| compound | space group | case | theory | remark | result |
|---|---|---|---|---|---|
| La$_5$As$_4$Sb | I4/mmm, no. 139 | (001) biaxial strain, ε = -0.75% | DFT (PBEsol) | - | mean atomic volume 29.2 Å3/atom |
| NiTa$_2$O$_6$ | P4$_2$/mnm, no. 136 | - | PBEsol+SOC | - | magnetic moment per atom 0.22 μB/atom |
| Sc$_3$CoAl | P6$_3$/mmc, no. 194 | cell parameters taken from Sc$_3$CoIn | PBEsol+DMFT | - | calculated energy gap 0.00 eV |
| TiVO$_4$ | Pmc2$_1$, no. 26 | - | DFT (PBEsol) | - | density of states within about 0.4 eV of the Fermi energy 0.424 states/eV per atom; spin polarisation in the vicinity of the Fermi level 77.01 %; shear modulus (VRH average) 53.45 GPa; VRH-averaged elastic modulus E 132.3 GPa; largest atomic spin magnetic moment 0.766 μ_B; Hill-averaged Poisson ratio 0.237 |
| Sc8HfP6 | R-3 | at 1.5 GPa | DFT (PBEsol) | - | density of states within about 0.4 eV of the Fermi energy 0.467 states/eV per atom; shear modulus (VRH average) 45.87 GPa; VRH-averaged elastic modulus E 115.4 GPa; elastic constant C$_{11}$ 153.3 GPa; elastic constant C$_{12}$ 61.41 GPa; elastic constant C$_{13}$ 60.16 GPa |
| Pd$_7$Ag | Fm$\bar{3}$m, no. 225 | - | DFT (r2SCAN) | - | calculated energy gap 0.00 eV |
| Rb2PbCd2Se4 | C2/m | at 6 GPa | DFT (PBEsol) | - | median optical transition energy 4.436 eV |
| RuO$_4$ | C2/c, no. 15 | (100) biaxial strain, ε = -3% | rev-vdW-DF2 | - | mean atomic volume 14.6 Å3/atom |
| GeTe$_5$ | Cmcm, no. 63 | - | DFT (r2SCAN) | doubtful | density of states within about 0.4 eV of the Fermi energy 0.441 states/eV per atom |
| In$_4$GeO$_3$ | I4/mmm, no. 139 | - | DFT (r2SCAN) | - | mean atomic volume 16.6 Å3/atom |
| BaAg$_2$Si | R3m, no. 160 | - | hybrid DFT (HSE06) | - | calculated energy gap 0.00 eV |
| AgHg$_2$InSe$_2$S$_2$ | P1, no. 1 | - | AM05 | doubtful: it includes the strain energy of another functional's geometry | formation energy -0.34 eV atom⁻¹ |
| TlSr$_2$BiO$_5$ | Immm, no. 71 | - | LMBJ | - | effective mass of electrons 1.54 mₑ |
| SiCl$_3$ | R$\bar{3}$, no. 148 | (0001) biaxial strain, ε = -2.4% | r2SCAN+rVV10 | - | effective mass of electrons 1.59 mₑ |
| Cr2Te2ClI | Pmm2 | - | r2SCAN+rVV10 | - | mean atomic volume 27.3 Å3/atom |
| RhAuCd$_2$In$_2$ | P4/mmm, no. 123 | - | hybrid DFT (HSE06) | - | mean atomic volume 22.4 Å3/atom |